Computed values

Formula  Space group  Case  Theory  Remark  Result
Cu$_{2}$Li$_{2}$TeO$_{6}$  C2/m, No. 12  neutral Cu monovacancy, 33-site supercell  PBEsol+DMFT  -  largest lasting moment of a d shell in the paramagnet 0.956 μB; largest instantaneous moment of a d shell 1.002 μB
V$_{5}$S$_{8}$ (pentavanadium octasulfide)  C2/m, No. 12  Lu substituting for vanadium (site 3 of 3), 1/10 substitution  r2SCAN+rVV10  doubtful: it includes the strain energy of another functional's geometry  substitution energy -2.04 eV
SnMn$_{3}$C  Pm-3m, No. 221  Cl substituting for C, 1/7 substitution  PBEsol+DMFT  -  largest lasting moment of a d shell in the paramagnet 1.301 μB; largest instantaneous moment of a d shell 2.296 μB
Co$_{8}$NbHf$_{3}$  R3m, No. 160  neutral Co on the Hf site (next to 12 Co, 3 Hf and 1 Nb), 36-site supercell  r²SCAN  -  mean outward shift of the defect site's first shell of neighbours -0.054 Å; largest shift of a host atom 0.330 Å